Crystal & Symmetry & Case & Theory & Energy relative to the unstrained cell [meV/atom] & Mean in-plane stress, positive in tension [GPa] \\
\hline
HfTiCrN$_{3}$ & Imm2 & +2% biaxial strain in the (001) plane, other dimensions held & PET-OMat-S (machine-learned potential) & 13.49 & 10.13 \\
SiO2 & P6222 & -3% biaxial strain in the (10-10) plane & PBE & 15.98 & -6.150 \\